First-principles data

Ti4V4C3N [I4mm, no. 107] was studied in DFT-PBEsol, where its bulk modulus B0 equals 226 GPa.
SrGa2B2N [I4/mmm, no. 139] (5 GPa) was studied in DFT-r2SCAN, where its N(E) within ~0.2 eV of EF equals 0.186 states/eV per atom.
Within DFT-HSE06, iron monoboride (FeB) [P-6m2, no. 187] (+1.5% biaxial strain parallel to (11-20)) is found to have a N(E) within ~0.2 eV of EF of 0.275 states/eV per atom, a mean carrier speed at the Fermi energy of 5.642 10⁵ m/s, an E_strained − E_unstrained of 7.596 meV atom⁻¹ and an average in-plane stress (tensile positive) of 10.21 GPa.
MnAu5 [P-62m] (+2.25% shear strain between [0001] and [1-100]) was studied in MS-PBEl, where its net magnetic moment μ equals 0.75 μ_B/atom.
Within DFT-r2SCAN, YPdZnSi2 [I-4m2, no. 119] is found to have a V/N of 16.8 Å^3/atom.
Within SCAN, HfTe [P-6m2, no. 187] is found to have a formation energy from the elements of -0.71 eV per atom.
CaAuAl6 [P4/mmm, no. 123] was studied in DFT-r2SCAN, where its intrinsic resistivity at 300 K equals 11.3 μΩ·cm.
Within optB88-vdW, Co4CuAgAl2 [Cmmm, no. 65] is found to have a V/N of 12.4 Å^3/atom.